Calculated properties

At the r2SCAN level, a substitutional In impurity at the Si site in NbSiAs (P4/nmm) (1 out of 8) shows a substitution energy E$_{sub}$ of 1.96 eV.
At the MACE-MPA-0+D3(BJ) (machine-learned potential) level, a substitutional Si impurity at the As site in In$_{2}$Al$_{2}$P$_{3}$As (Pm) (1 out of 4) shows a substitution energy E$_{sub}$ of 1.38 eV.